First-principles data

When Cd₆ZnSTe₆ in Cm (+0.5% biaxial strain in the (100) plane) is calculated with PBEsol, the electron effective mass is 0.06 m_e.

When HfTiO₄ in P2₁ is calculated with PBEsol (remark: doubtful), the electron effective mass is 2.16 m_e.

When MgZn₅O₆ in Cm (+3.6% uniaxial strain along [001], other dimensions held) is calculated with PBE, the electron effective mass is 0.17 m_e.

We ran r2SCAN on Si₂GeO₆ in C222 and found that its electron effective mass is 0.54 m_e.